Mg2Co2Ge in P4/mbm
functional: r2SCAN
remark: With all its spins parallel, the crystal lies 50 meV per spin above this order in r2SCAN, which is far more than in the model. So its spins don't follow the model, and none of these values can be relied on
Curie Weiss temperature: 1010 K